Simulation summary

AsSe2 (C2/m, #12) by r2SCAN+D4 → shear modulus 16 GPa, Young's modulus 41 GPa
ZnPtTi6 (Pm-3, #200) by r2SCAN → shear modulus 58 GPa, Young's modulus 154 GPa
AuK3Te (Pnma, #62) by r2SCAN → shear modulus 7 GPa, Young's modulus 19 GPa
Sc6Te5S (C2/m, #12) by r2SCAN → shear modulus 38 GPa, Young's modulus 95 GPa
PtBi7Sb24Se48 (P1, #1) by r2SCAN+rVV10 → shear modulus 9 GPa, Young's modulus 25 GPa
TiScAs (I4/mmm, #139) by r2SCAN → shear modulus 74 GPa, Young's modulus 183 GPa
NiLa3Si3 (Imm2, #44) by r2SCAN → shear modulus 34 GPa, Young's modulus 88 GPa
Zn3Ni2La (P6/mmm, #191) by r2SCAN → shear modulus 41 GPa, Young's modulus 108 GPa